lithium niobium oxide LiNbO2 (P63/mmc), Re incorporated on the Li sublattice, 1 in 8; hybrid DFT (HSE06); substitution energy: 9.15 eV
Ir-Rh compound Ir7Rh (Fm-3m), Pt incorporated on the Ir sublattice (next to 10 Ir and 2 Rh), 1 in 28; TM (remark: doubtful: it includes the strain energy of another functional's geometry); substitution energy: 0.11 eV
Co2NiAgAl4 (C2/m), Ir substituting for Co, 1 in 8; DFT (PBEsol); substitution energy: -0.60 eV
Hg10SSeTe8 (P1), P incorporated on the Te sublattice (site 7 of 8), 1 in 16; PET-OMat-S (machine-learned potential); substitution energy: 0.88 eV
TaS4 (C2/c), I substituting for S (site 4 of 4), 1 in 32; DFT-LDA (remark: doubtful: it includes the strain energy of another functional's geometry); substitution energy: 0.03 eV
hafnium zinc nitride Hf3Zn3N (Fd-3m), Al incorporated on the Zn sublattice (12-fold site), 1 in 12; hybrid DFT (HSE06); substitution energy: -0.41 eV
Ti2AlC (R3m), Zr substituting for Ti (site 1 of 2), 1 in 14; hybrid DFT (HSE06); substitution energy: 0.47 eV
ZrAuGe2 (P4/mmm), Pd substituting for Au, 1 in 8; hybrid DFT (HSE06); substitution energy: -1.06 eV
tantalum palladium sulfide Ta2PdS6 (C2/m), C incorporated on the S sublattice (site 3 of 3), 1 in 18; HSE06+D3(BJ); substitution energy: 4.56 eV
Cu2HfS2Se (P-1), Br incorporated on the Se sublattice, 1 in 4; hybrid DFT (HSE06) (remark: doubtful: it includes the strain energy of another functional's geometry); substitution energy: 1.38 eV
Ta-W-Ir compound Ta3WIr4 (Pmmm), Ag incorporated on the Ir sublattice (next to 4 Ir and 8 Ta), 1 in 16; DFT (PBEsol); substitution energy: 1.78 eV
Sn4Ge2STe5 (P3m1), Sb substituting for Te (site 5 of 5), 1 in 20; DFT-LDA; substitution energy: 0.46 eV
Mo-Al compound MoAl4 (Cm), Bi incorporated on the Mo sublattice (11-fold site), 1 in 6; DFT-LDA (remark: doubtful: it includes the strain energy of another functional's geometry); substitution energy: 3.65 eV
strontium copper silicide Sr2CuSi (R3m), Na incorporated on the Sr sublattice (site 2 of 2), 1 in 26; DFT (r2SCAN); substitution energy: 0.87 eV
tungsten vanadium tin sulfide W2VSnS8 (Cm), Mo incorporated on the W sublattice (site 1 of 2), 1 in 4; r²SCAN+rVV10 (remark: doubtful: it includes the strain energy of another functional's geometry); substitution energy: -0.26 eV
yttrium silicide Y5Si3 (P63/mcm), Cr incorporated on the Y sublattice (15-fold site), 1 in 20; DFT (PBEsol); substitution energy: 2.69 eV